We ran PET-OMAD-S (machine-learned potential) on rutile-type zirconium(IV) oxide (P4₂/mnm) and found that its elastic constant C11 is -3.23 GPa, its elastic constant C12 is 415.9 GPa, its elastic constant C13 is 142.5 GPa, its elastic constant C33 is 440.3 GPa, its elastic constant C44 is 87.42 GPa and its maximum zone-centre vibrational frequency of the computational cell is 748.1 cm^-1. We ran PET-OMat-S (machine-learned potential) on AuAlSe2 (R-3m) and found that its elastic constant C11 is 76.03 GPa, its elastic constant C12 is 26.93 GPa, its elastic constant C13 is 38.29 GPa, its elastic constant C33 is 244.6 GPa and its elastic constant C44 is 2.63 GPa. We ran r2SCAN on Ca₄Nb₂S₉ (P6₃/m) and found that its elastic constant C11 is 72.15 GPa, its elastic constant C12 is 75.53 GPa, its elastic constant C13 is 33.02 GPa, its elastic constant C33 is 55.37 GPa and its elastic constant C44 is 19.01 GPa. When NaAuCdS₂ (P3m1) is calculated with PBEsol (remark: doubtful: the cell is unstable against strain in DFT), the elastic constant C11 is 76.45 GPa, the elastic constant C12 is 104.8 GPa, the elastic constant C13 is 21.83 GPa, the elastic constant C33 is 51.36 GPa and the elastic constant C44 is 3.45 GPa. When cesium hydrogen fluoride (R-3m) is calculated with vdW-DF, the elastic constant C11 is 26.43 GPa, the elastic constant C12 is 15.90 GPa, the elastic constant C13 is 16.82 GPa, the elastic constant C33 is 26.39 GPa and the elastic constant C44 is -1.56 GPa. We ran PBEsol on SrHfF₆ (R-3m) (remark: doubtful: the cell is unstable against strain in DFT) and found that its elastic constant C11 is 82.97 GPa, its elastic constant C12 is 74.02 GPa, its elastic constant C13 is 29.68 GPa, its elastic constant C33 is 99.98 GPa and its elastic constant C44 is 6.29 GPa. We ran EAM (force field) on Zr₂AuAl₂ (P4/mbm) and found that its elastic constant C11 is 53.61 GPa, its elastic constant C12 is 146.0 GPa, its elastic constant C13 is 97.54 GPa, its elastic constant C33 is 107.5 GPa and its elastic constant C44 is 28.40 GPa. When Cs₂LiSb (F-43m) is calculated with PBEsol (remark: doubtful: the cell is unstable against strain in DFT), the elastic constant C11 is 28.00 GPa, the elastic constant C12 is 11.15 GPa and the elastic constant C44 is -17.31 GPa. When Cu₂InGa (P4/mmm) is calculated with MACE-MPA-0 (machine-learned potential), the elastic constant C11 is 71.84 GPa, the elastic constant C12 is 82.56 GPa, the elastic constant C13 is 72.58 GPa, the elastic constant C33 is 96.25 GPa and the elastic constant C44 is 9.50 GPa. When HfPd₂Si₂ (I4/mmm) is calculated with PBEsol (remark: doubtful: the cell is unstable against strain in DFT), the elastic constant C11 is 157.5 GPa, the elastic constant C12 is 208.9 GPa, the elastic constant C13 is 159.0 GPa, the elastic constant C33 is 285.9 GPa and the elastic constant C44 is 60.34 GPa. We ran PBEsol on KBrCl2 (P63/mmc) and found that its elastic constant C11 is 11.48 GPa, its elastic constant C12 is 7.65 GPa, its elastic constant C13 is 9.78 GPa, its elastic constant C33 is 23.89 GPa and its elastic constant C44 is 0.20 GPa. When Mg₂IrSi₂ (P4/mbm) is calculated with PBEsol (remark: doubtful: the cell is unstable against strain in DFT), the elastic constant C11 is 188.0 GPa, the elastic constant C12 is 219.9 GPa, the elastic constant C13 is 39.21 GPa, the elastic constant C33 is 183.4 GPa and the elastic constant C44 is 26.25 GPa. We ran SevenNet-l3i5 (machine-learned potential) on AuZn2Ge (P63/mmc) (remark: doubtful: the cell is unstable against strain in DFT) and found that its elastic constant C11 is 80.16 GPa, its elastic constant C12 is 105.2 GPa, its elastic constant C13 is 77.31 GPa, its elastic constant C33 is 107.3 GPa and its elastic constant C44 is 0.57 GPa. We ran PET-OMat-S (machine-learned potential) on K₃NbSe₄ (I-43m) and found that its elastic constant C11 is 33.98 GPa, its elastic constant C12 is 5.49 GPa and its elastic constant C44 is -1.26 GPa. When LiRb₂TeF (P4/mmm) is calculated with SevenNet-l3i5 (machine-learned potential), the elastic constant C11 is 43.26 GPa, the elastic constant C12 is 2.71 GPa, the elastic constant C13 is 18.63 GPa, the elastic constant C33 is 35.38 GPa and the elastic constant C44 is 20.40 GPa. When scheelite lutetium orthoniobate is calculated with PBEsol (remark: doubtful: the cell is unstable against strain in DFT), the elastic constant C11 is 281.9 GPa, the elastic constant C12 is 130.9 GPa, the elastic constant C13 is 73.05 GPa, the elastic constant C33 is 229.7 GPa and the elastic constant C44 is 32.98 GPa.